Simulation summary

| Compound | Space group | System | Theory | Result |
|---|---|---|---|---|
| TaNbTiSi6 | P2 | - | DFT (PBEsol) | near-Fermi-level density of states (DOS, window half-width ≈ 0.2 eV) 0.250 states/eV per atom |
| HfTi3Si8 | Imm2 | +4.5% shear strain between [001] and [010] | DFT (PBEsol) | theoretical band gap E_g 0.00 eV |